Calculated properties

[GGA-PBEsol] polar orthorhombic (Pca21) ZrO2 with La on 12.5% of the cation sites, Si on 6.25% of the cation sites and compensating vacancies on 3.12% of the O sites, stress-free, one quasi-random Zr26La4Si2O62 cell, single domain, axis 1 the long one and 3 along the polarization as counted from fluorite (remark: not checked against measurements; the polar phase is strongly distorted): piezoelectric constant e31 = -2.57 C/m², piezoelectric constant e32 = -1.18 C/m², piezoelectric constant e15 = -0.01 C/m², piezoelectric constant e24 = 0.74 C/m²